formula	symmetry	case	method	remark	result
H-covered Si(100)-p(2×1) with all dimers doubly occupied (one H per dimer Si)	-	C atom (in C8H18N2Ni; bonded to H, N and 2 C; one of 2 alike) of the adsorbed product of the step Si-H* + Ni(iPr-amd)2 → Si-Ni(iPr-amd)* + HiPr-amd (iPr-amd = N,N'-diisopropylacetamidinato), coverage 0.85 per nm²	r²SCAN ΔSCF on r²SCAN+rVV10 geometries	its lab check passed, but had no case like this; the product may have lower forms	E_B(C 1s) (adsorbate-free surface E_vac = 0, calibrated to one experimental line) 290.59 eV
zinc-blende boron nitride	-	Zn on the B site, net spin 1 μB at charge 0 and 0 μB at charge -1	HISS	such barriers missed their lab check, and real ones can be far lower	Marcus activation energy for hole capture by the defect in charge state -1 0.18 eV
rhombohedral antimony tritelluride	R-3m	Bi on the Sb site	DD-RSH-CAM	-	shortest Bi–Te separation, defect charge 0 3.07 Å; Bi off-site displacement, q = 0 0.02 Å
bare C54-TiSi2(001)	-	surface Ti atom (bonded to H and 8 Si, and to C of the adsorbate; level with the adsorbate-free surface's top heavy atom; one of 2 alike) beside intact adsorbed Ta(NMe2)5, coverage 0.64 per nm²	r²SCAN ΔSCF on r²SCAN+rVV10 geometries	its lab check passed, but had no case like this; the thin slab distorts; the surface is metastable, as it has a lower form; at best metastable, as a reacted form is lower	Ti 2p3/2 binding energy shift relative to the substrate peak 0.46 eV; ΔBE_initial(Ti 2p3/2) vs. substrate peak 0.84 eV; final-state contribution to the Ti 2p3/2 core-level shift relative to the substrate peak -0.38 eV